RPBE run on intergranular diffusion of Pb along the Σ5 (310)[001] symmetrical tilt boundary in fcc Rh (remark: the same calculation in r2SCAN missed its lab check) finished: segregation energy from the Rh lattice interior, most stable bulk site as reference (negative = stable segregation) = -1.03 eV